First-principles data

compound, space group, functional, E_form [eV per atom]
NbZrLi4Te2O12, P1, DFT (r2SCAN), -2.16